formula; space group; system; method; remark; result
amorphous Y2Si2O7 network; -; reaction Y-O + HF → Y-F + H-O of one molecule with one Y-O bond, one representative scissile bond (2.22 Å), attacked Y centre bound to 7 O, leaving-group O bound to 1 Si and 2 Y at 100° and 131° to the scissile bond; r²SCAN+rVV10; "a learned potential made the glass; other bonds change too; the molecule falls apart with no barrier; the attacked bond doesn't fully break"; zero-point correction to the reaction energy (from the free gas and the empty glass) 0.13 eV
amorphous phase of In-Ga-Zn-O with 3:1:2 cation stoichiometry; -; "O atom (bonded to 1 In and 2 Ga; 2.81 Å from the defect) at interstitial H (charge +1; as a hydroxyl; nearest metals Ga at 2.4 Å, In at 2.6 Å, In at 2.6 Å, Zn at 2.7 Å and In at 2.8 Å)"; r2SCAN; "not checked against measurements; a learned potential made the glass; without the cell's charged background, about 0.2 eV higher per unit of positive charge; with the core hole its sign may differ"; "initial-state O 1s binding-energy shift (relative to its element's mean in the defect-free film) 0.57 eV; initial-state O 1s binding-energy shift (relative to the same atom without the defect) 0.19 eV"
wurtzite AlN; P63mc; O on N's site next to a vacancy of N, charge -1, spin 1/2, about Cs symmetry, nucleus: Al with 2 N at 2.01 to 2.02 Å and 1 Al at 2.61 Å, with the most spin; r²SCAN on HSE06 geometries; the isotropic part lacks core polarization; "isotropic ²⁷Al hyperfine coupling a 39.2 MHz; axial ²⁷Al hyperfine coupling b (A∥ = a + 2b) 17.6 MHz"
Gd-doped polar orthorhombic ZrO2 (Pca2₁) with Gd on 6.25% of cation sites and charge-compensating vacancies on 1.56% of O sites; -; (001) film with ε_xx = ε_yy = 0% in the film plane, one quasirandom Zr30Gd2O63 supercell, monodomain, index 1 for the long axis, index 3 for the polarization direction relative to fluorite; LDA; not checked against measurements; "piezoelectric constant e33 -1.32 C/m²; piezoelectric constant e31 0.36 C/m²; piezoelectric constant e32 -1.50 C/m²; piezoelectric constant e15 0.07 C/m²; piezoelectric constant e24 0.97 C/m²"
Ni_Si defect in the topmost plane of the Si-terminated (111) surface of NiSi2; -; off-site relaxation of Ni; rev-vdW-DF2; this method missed its lab check on pure metals; "substitution energy (Ni taken from ferromagnetic solid Ni, Si returned to solid Si) 0.66 eV; segregation energy (from the like site 4.6 Å deep, negative if this site is favored) 1.12 eV"
CH3NH* ⟶ CH2NH* + H* dissociation on the mixed Ru/Si-terminated (110) facet of RuSi (CsCl type); -; -; rev-vdW-DF2; -; "C-H distance in the transition state (breaking bond) 1.57 Å; magnitude of the transition state's imaginary frequency (rigid slab) 748 cm-1; net Bader charge on the adsorbate in the transition state -0.76 e; zero-point correction to the forward barrier -0.14 eV"
single gas-phase pair of neutral Ti and Fe atoms; -; head-on approach along the lowest potential curve found, at the stated c.m. energy; scalar-relativistic LDA; not checked against measurements; "distance of closest approach (at 1000 eV) 0.506 Å; distance of closest approach (at 3000 eV) 0.3404 Å"
a-InGaZnO4 cooled at a rate of 270 × 10¹² K/s; -; O atom (bonded to 1 In, 1 Ga and 1 Zn at 1.80 to 2.12 Å), sample 2, generated by quenching, no defect introduced; LAK on r²SCAN geometries; "such values missed their lab check; a learned potential made the glass"; quadrupole coupling C_Q of ¹⁷O 4.51 MHz